Calculated properties

| Compound | Case | Functional | Remark | Result |
|---|---|---|---|---|
| amorphous indium zinc oxide with an atomic In:Zn ratio of 1:1 | O atom (bonded to 2 In and 2 Zn; 3.32 Å from the defect) at an O vacancy (charge 0; the missing O was bonded to 2 In and 2 Zn; nearest metals Zn at 1.7 Å, In at 1.8 Å, In at 2.1 Å, Zn at 2.3 Å and Zn at 3.0 Å) | LAK on r²SCAN geometries | such values missed their lab check; a learned potential made the glass | electric quadrupole coupling constant C_Q of the O-17 nucleus -1.27 MHz |
| amorphous indium gallium zinc oxide with an atomic ratio of In:Ga:Zn = 1:2:1 | O atom (bonded to 1 In and 2 Ga at 1.85 to 2.20 Å), defect-free, melt-quenched sample 6 | r2SCAN | such values missed their lab check; a learned potential made the glass | electric quadrupole coupling constant C_Q of the O-17 nucleus 2.87 MHz; asymmetry parameter η of the electric field gradient tensor 0.61 |
| amorphous In-Ga oxide (In:Ga = 3:1) | O atom (bonded to 2 In and 1 Ga; 3.69 Å from the defect) at an O vacancy holding one H (charge -1; as H on metal; the missing O was bonded to 2 In and 2 Ga; nearest metals Ga at 1.8 Å, In at 2.3 Å, In at 2.6 Å, Ga at 3.4 Å and Ga at 3.5 Å) | HSE06 on r²SCAN geometries | such values missed their lab check; a learned potential made the glass; the structure isn't a minimum in HSE06; it may ionize in a larger cell; metals trap two of the electrons, and in HSE06 such forms are almost never as stable as charge +1; includes a lasting rearrangement of the glass | electric quadrupole coupling constant C_Q of the O-17 nucleus 5.70 MHz |
| amorphous indium gallium zinc oxide with an atomic ratio of In:Ga:Zn = 4:1:1 | O atom (of a hydroxyl; neighbours In at 2.20 Å (which has 6 O), In at 2.21 Å (6 O), In at 2.38 Å (5 O); H at 0.967 Å; 0.97 Å from the defect) at interstitial H (charge +1; as a hydroxyl; nearest metals In at 2.6 Å, In at 2.7 Å, In at 2.7 Å, In at 3.0 Å and In at 3.1 Å) | r2SCAN | such values missed their lab check; a learned potential made the glass | electric quadrupole coupling constant C_Q of the O-17 nucleus -6.50 MHz; asymmetry parameter η of the electric field gradient tensor 0.55 |
| amorphous indium gallium oxide with an atomic In:Ga ratio of 1:1 | O atom (bonded to 2 In and 1 Ga; 2.39 Å from the defect) at an O vacancy holding one H (charge -1; as H on metal; the missing O was bonded to 3 In and 1 Ga; nearest metals Ga at 1.5 Å, In at 2.4 Å, In at 2.4 Å, In at 2.5 Å and Ga at 3.6 Å) | HSE06 on r²SCAN geometries | such values missed their lab check; a learned potential made the glass; it may ionize in a larger cell; metals trap two of the electrons, and in HSE06 such forms are almost never as stable as charge +1 | electric quadrupole coupling constant C_Q of the O-17 nucleus 5.75 MHz |
| amorphous indium gallium zinc oxide with an atomic ratio of In:Ga:Zn = 3:2:1 | O atom (bonded to 2 In and 1 Ga at 1.89 to 2.16 Å), defect-free, melt-quenched sample 8 | HSE06 on r²SCAN geometries | such values missed their lab check; a learned potential made the glass | electric quadrupole coupling constant C_Q of the O-17 nucleus 4.03 MHz |
| amorphous gallium zinc oxide with an atomic Ga:Zn ratio of 5:1 | O atom (bonded to 3 Ga; 3.12 Å from the defect) at an O vacancy holding one H (charge +1; as H on metal; the missing O was bonded to 3 Ga; nearest metals Ga at 1.6 Å, Ga at 2.0 Å, Ga at 3.0 Å, Ga at 3.1 Å and Zn at 3.3 Å) | LAK on r²SCAN geometries | such values missed their lab check; a learned potential made the glass; includes a lasting rearrangement of the glass | electric quadrupole coupling constant C_Q of the O-17 nucleus 5.81 MHz |
| amorphous In-Zn oxide (In:Zn = 1:2) | O atom (bonded to 4 Zn; to 1 In and 3 Zn without the defect; 2.72 Å from the defect) at interstitial H (charge -1; as a hydroxyl; nearest metals Zn at 2.5 Å, Zn at 2.6 Å, Zn at 2.7 Å, Zn at 2.8 Å and Zn at 2.9 Å) | HSE06 on r²SCAN geometries | such values missed their lab check; a learned potential made the glass; it may ionize in a larger cell; metals trap two of the electrons, and in HSE06 such forms are almost never as stable as charge +1; includes a lasting rearrangement of the glass; the sign means little, as η is near 1 | electric quadrupole coupling constant C_Q of the O-17 nucleus 3.37 MHz |
| amorphous In-Ga oxide (In:Ga = 1:5) | O atom (bonded to 2 In and 2 Ga; 3.28 Å from the defect) at an O vacancy (charge +2; the missing O was bonded to 3 Ga; nearest metals Ga at 1.9 Å, Ga at 1.9 Å, Ga at 2.0 Å, Ga at 3.5 Å and Ga at 3.6 Å) | r2SCAN | such values missed their lab check; a learned potential made the glass | electric quadrupole coupling constant C_Q of the O-17 nucleus 1.19 MHz; asymmetry parameter η of the electric field gradient tensor 0.73 |
| amorphous indium gallium zinc oxide with an atomic ratio of In:Ga:Zn = 1:4:1 | O atom (bonded to 3 Ga at 1.87 to 1.99 Å), defect-free, melt-quenched sample 3 | HSE06 on r²SCAN geometries | such values missed their lab check; a learned potential made the glass | electric quadrupole coupling constant C_Q of the O-17 nucleus 6.32 MHz |
| amorphous gallium zinc oxide with an atomic Ga:Zn ratio of 1:1 | O atom (bonded to 1 Ga and 3 Zn at 1.84 to 2.17 Å), defect-free, melt-quenched sample 5 | HSE06 on r²SCAN geometries | such values missed their lab check; a learned potential made the glass | electric quadrupole coupling constant C_Q of the O-17 nucleus 3.30 MHz |
| amorphous In2O3 | O atom (bonded to 3 In at 2.06 to 2.18 Å), defect-free, quenched sample 5 | r2SCAN | such values missed their lab check; a learned potential made the glass | electric quadrupole coupling constant C_Q of the O-17 nucleus 4.06 MHz; asymmetry parameter η of the electric field gradient tensor 0.41 |
| a-InGaZnO4 cooled at a rate of 3 × 10¹² K/s | O atom (bonded to 1 In, 1 Ga and 1 Zn; to 1 In, 1 Ga and 2 Zn without the defect; 2.85 Å from the defect) at an O vacancy with one H 3.7 Å away (charge -1; as H on metal; the missing O was bonded to 1 In, 1 Ga and 2 Zn; the metals nearest to the vacant site are Ga at 1.2 Å, Ga at 1.7 Å, Ga at 2.8 Å, Zn at 3.0 Å and In at 3.3 Å) | HSE06 on r²SCAN geometries | such values missed their lab check; a learned potential made the glass; it may ionize in a larger cell; metals trap two of the electrons, and in HSE06 such forms are almost never as stable as charge +1 | electric quadrupole coupling constant C_Q of the O-17 nucleus 4.03 MHz |
| amorphous In-Ga-Zn oxide (In:Ga:Zn = 5:1:3) | O atom (neighbours Zn at 1.91 Å (which has 4 O), Zn at 1.93 Å (4 O), In at 2.12 Å (4 O); 2.85 Å from the defect) at an O vacancy holding two H (charge 0; as two H on metals; the missing O was bonded to 2 In, 1 Ga and 1 Zn; nearest metals Zn at 2.1 Å, Ga at 2.1 Å, In at 2.2 Å, In at 2.3 Å and In at 3.4 Å) | r2SCAN | such values missed their lab check; a learned potential made the glass | electric quadrupole coupling constant C_Q of the O-17 nucleus 4.38 MHz; asymmetry parameter η of the electric field gradient tensor 0.29 |
| amorphous indium gallium zinc oxide with an atomic ratio of In:Ga:Zn = 2:3:1 | O atom (neighbours Ga at 1.81 Å (which has 4 O), Ga at 1.85 Å (3 O), In at 2.24 Å (6 O); 3.26 Å from the defect) at an O vacancy (charge 0; the missing O was bonded to 1 In and 2 Ga; nearest metals Ga at 1.7 Å, Ga at 1.8 Å, In at 2.6 Å, In at 3.2 Å and Zn at 3.5 Å) | r2SCAN | such values missed their lab check; a learned potential made the glass | electric quadrupole coupling constant C_Q of the O-17 nucleus 5.65 MHz; asymmetry parameter η of the electric field gradient tensor 0.44 |
| amorphous indium gallium zinc oxide with an atomic ratio of In:Ga:Zn = 4:2:3 | O atom (bonded to 1 Ga and 3 Zn; 2.64 Å from the defect) at an O vacancy with one H 3.7 Å away (charge -1; as H on metal; the missing O was bonded to 1 In, 1 Ga and 2 Zn; the metals nearest to the vacant site are Zn at 1.6 Å, In at 2.0 Å, In at 2.2 Å, Zn at 2.3 Å and Ga at 3.0 Å) | HSE06 on r²SCAN geometries | such values missed their lab check; a learned potential made the glass; it may ionize in a larger cell; metals trap two of the electrons, and in HSE06 such forms are almost never as stable as charge +1 | electric quadrupole coupling constant C_Q of the O-17 nucleus 3.95 MHz |
| amorphous indium gallium zinc oxide with an atomic ratio of In:Ga:Zn = 1:3:2 | O atom (neighbours Ga at 1.84 Å (which has 3 O), Zn at 1.94 Å (4 O), Ga at 2.17 Å (5 O), In at 2.28 Å (5 O); 2.93 Å from the defect) at interstitial H (charge -1; as H on metal; nearest metals Ga at 1.6 Å, Zn at 1.8 Å, Ga at 3.1 Å, In at 3.2 Å and Ga at 3.3 Å) | r2SCAN | such values missed their lab check; a learned potential made the glass; usually not the lowest form at this charge | electric quadrupole coupling constant C_Q of the O-17 nucleus -2.01 MHz; asymmetry parameter η of the electric field gradient tensor 0.87 |
| amorphous indium gallium zinc oxide with an atomic ratio of In:Ga:Zn = 1:1:2 | O atom (bonded to 1 In and 2 Zn; to 2 In and 2 Zn without the defect; 2.26 Å from the defect) at an O vacancy (charge +2; the missing O was bonded to 1 Ga and 3 Zn; nearest metals Zn at 1.7 Å, Zn at 2.4 Å, Ga at 2.4 Å, Zn at 3.0 Å and Ga at 3.3 Å) | r2SCAN | such values missed their lab check; a learned potential made the glass; includes a lasting rearrangement of the glass | electric quadrupole coupling constant C_Q of the O-17 nucleus 3.04 MHz; asymmetry parameter η of the electric field gradient tensor 0.54 |
| amorphous In-Ga-Zn oxide (In:Ga:Zn = 2:1:3) | O atom (bonded to 1 In, 1 Ga and 2 Zn at 1.87 to 2.24 Å), defect-free, quenched sample 3 | r2SCAN | such values missed their lab check; a learned potential made the glass | electric quadrupole coupling constant C_Q of the O-17 nucleus -2.86 MHz; asymmetry parameter η of the electric field gradient tensor 0.28 |
| amorphous gallium zinc oxide with an atomic Ga:Zn ratio of 1:2 | O atom (bonded to 1 Ga and 3 Zn; 3.29 Å from the defect) at an O vacancy holding one H (charge -1; as H on metal; the missing O was bonded to 2 Ga and 1 Zn; nearest metals Zn at 1.8 Å, Ga at 1.9 Å, Ga at 2.1 Å, Zn at 2.7 Å and Ga at 3.4 Å) | r2SCAN | such values missed their lab check; a learned potential made the glass; metals trap two of the electrons, and in HSE06 such forms are almost never as stable as charge +1 | electric quadrupole coupling constant C_Q of the O-17 nucleus -2.93 MHz; asymmetry parameter η of the electric field gradient tensor 0.68 |
| amorphous indium gallium zinc oxide with an atomic ratio of In:Ga:Zn = 2:1:2 | O atom (bonded to 1 In, 1 Ga and 2 Zn; 3.42 Å from the defect) at interstitial H (charge -1; as a hydroxyl; nearest metals Zn at 2.6 Å, Zn at 2.7 Å, In at 2.7 Å, Ga at 3.0 Å and Zn at 3.2 Å) | LAK on r²SCAN geometries | such values missed their lab check; a learned potential made the glass; it may ionize in a larger cell; metals trap two of the electrons, and in HSE06 such forms are almost never as stable as charge +1; includes a lasting rearrangement of the glass | electric quadrupole coupling constant C_Q of the O-17 nucleus -3.51 MHz |
| amorphous indium gallium zinc oxide with an atomic ratio of In:Ga:Zn = 5:1:6 | O atom (bonded to 4 In; 3.20 Å from the defect) at an O vacancy with one H 2.1 Å away (charge -1; as H on metal; the missing O was bonded to 2 In and 2 Zn; the metals nearest to the vacant site are In at 1.4 Å, Zn at 2.2 Å, Zn at 2.6 Å, Zn at 2.7 Å and In at 2.7 Å) | LAK on r²SCAN geometries | such values missed their lab check; a learned potential made the glass; the structure isn't a minimum in HSE06; it may ionize in a larger cell; metals trap two of the electrons, and in HSE06 such forms are almost never as stable as charge +1 | electric quadrupole coupling constant C_Q of the O-17 nucleus 4.04 MHz |
| amorphous indium gallium zinc oxide with an atomic ratio of In:Ga:Zn = 1:3:6 | O atom (bonded to 2 Ga and 1 Zn; 3.64 Å from the defect) at interstitial H (charge +1; as a hydroxyl; nearest metals Ga at 2.2 Å, Zn at 2.3 Å, Zn at 2.3 Å, Zn at 2.7 Å and Zn at 2.8 Å) | LAK on r²SCAN geometries | such values missed their lab check; a learned potential made the glass; includes a lasting rearrangement of the glass | electric quadrupole coupling constant C_Q of the O-17 nucleus 4.56 MHz |
| amorphous indium gallium oxide with an atomic In:Ga ratio of 2:1 | O atom (bonded to 1 In and 2 Ga; 3.24 Å from the defect) at an O vacancy holding one H (charge -1; as H on metal; the missing O was bonded to 2 In and 2 Ga; nearest metals In at 1.9 Å, Ga at 2.1 Å, In at 2.2 Å, Ga at 2.3 Å and Ga at 3.4 Å) | HSE06 on r²SCAN geometries | such values missed their lab check; a learned potential made the glass; it may ionize in a larger cell; metals trap two of the electrons, and in HSE06 such forms are almost never as stable as charge +1; includes a lasting rearrangement of the glass | electric quadrupole coupling constant C_Q of the O-17 nucleus 4.99 MHz |
| amorphous gallium zinc oxide with an atomic Ga:Zn ratio of 1:5 | O atom (bonded to 1 Ga and 2 Zn; 3.78 Å from the defect) at an O vacancy with one H 2.5 Å away (charge -1; as H on metal; the missing O was bonded to 1 Ga and 3 Zn; the metals nearest to the vacant site are Ga at 1.6 Å, Zn at 1.6 Å, Zn at 1.7 Å, Zn at 2.5 Å and Ga at 3.2 Å) | HSE06 on r²SCAN geometries | such values missed their lab check; a learned potential made the glass; metals trap two of the electrons, and in HSE06 such forms are almost never as stable as charge +1 | electric quadrupole coupling constant C_Q of the O-17 nucleus 5.51 MHz |
| amorphous indium gallium zinc oxide with an atomic ratio of In:Ga:Zn = 10:1:1 | O atom (bonded to 2 In and 1 Ga; 2.81 Å from the defect) at an O vacancy holding two H (charge +2; as one H on metal and a hydroxyl; the missing O was bonded to 2 Ga and 1 Zn; nearest metals Ga at 1.8 Å, Zn at 1.9 Å, Ga at 2.8 Å, Ga at 3.2 Å and In at 3.5 Å) | r2SCAN | such values missed their lab check; a learned potential made the glass | electric quadrupole coupling constant C_Q of the O-17 nucleus 3.79 MHz; asymmetry parameter η of the electric field gradient tensor 0.71 |
| glassy Ga2O3 | O atom (bonded to 3 Ga; 3.08 Å from the defect) (the higher in coupling of 2 such) at an O vacancy holding one H (charge +1; as H on metal; the missing O was bonded to 3 Ga; nearest metals Ga at 1.6 Å, Ga at 2.8 Å, Ga at 3.0 Å, Ga at 3.1 Å and Ga at 3.3 Å) | HSE06 on r²SCAN geometries | such values missed their lab check; a learned potential made the glass | electric quadrupole coupling constant C_Q of the O-17 nucleus 6.68 MHz |
| amorphous indium gallium zinc oxide with an atomic ratio of In:Ga:Zn = 3:1:2 | O atom (bonded to 3 In; 3.06 Å from the defect) at interstitial H (charge +1; as a hydroxyl; nearest metals Ga at 2.3 Å, In at 2.7 Å, In at 2.7 Å, In at 2.9 Å and In at 2.9 Å) | LAK on r²SCAN geometries | such values missed their lab check; a learned potential made the glass; includes a lasting rearrangement of the glass | electric quadrupole coupling constant C_Q of the O-17 nucleus 2.79 MHz |
| amorphous indium gallium oxide with an atomic In:Ga ratio of 1:2 | O atom (bonded to 1 In and 2 Ga; 2.83 Å from the defect) at an O vacancy holding one H (charge +1; as H on metal; the missing O was bonded to 1 In and 3 Ga; nearest metals Ga at 1.9 Å, Ga at 1.9 Å, Ga at 2.4 Å, In at 2.7 Å and Ga at 3.2 Å) | HSE06 on r²SCAN geometries | such values missed their lab check; a learned potential made the glass; the sign means little, as η is near 1 | electric quadrupole coupling constant C_Q of the O-17 nucleus -5.18 MHz |
| amorphous indium zinc oxide with an atomic In:Zn ratio of 5:1 | O atom (bonded to 2 In and 1 Zn; 3.44 Å from the defect) at interstitial H (charge -1; as a hydroxyl; nearest metals Zn at 2.2 Å, In at 2.4 Å, In at 2.5 Å, In at 2.7 Å and In at 3.1 Å) | HSE06 on r²SCAN geometries | such values missed their lab check; a learned potential made the glass; the structure isn't a minimum in HSE06; it may ionize in a larger cell; metals trap two of the electrons, and in HSE06 such forms are almost never as stable as charge +1; includes a lasting rearrangement of the glass | electric quadrupole coupling constant C_Q of the O-17 nucleus 5.62 MHz |
| amorphous indium gallium zinc oxide with an atomic ratio of In:Ga:Zn = 3:1:1 | O atom (bonded to 2 In and 1 Ga; 3.71 Å from the defect) at an O vacancy (charge 0; the missing O was bonded to 2 In and 1 Ga; nearest metals In at 1.6 Å, Ga at 1.7 Å, In at 2.2 Å, In at 3.1 Å and Zn at 3.5 Å) | HSE06 on r²SCAN geometries | such values missed their lab check; a learned potential made the glass | electric quadrupole coupling constant C_Q of the O-17 nucleus 5.30 MHz |
| amorphous indium zinc oxide with an atomic In:Zn ratio of 1:3 | O atom (bonded to 3 In; 3.78 Å from the defect) at an O vacancy (charge +2; the missing O was bonded to 3 In and 1 Zn; nearest metals In at 2.0 Å, Zn at 2.3 Å, In at 2.4 Å, In at 2.7 Å and In at 3.5 Å) | r2SCAN | such values missed their lab check; a learned potential made the glass; includes a lasting rearrangement of the glass; the sign means little, as η is near 1 | electric quadrupole coupling constant C_Q of the O-17 nucleus 3.30 MHz; asymmetry parameter η of the electric field gradient tensor 0.91 |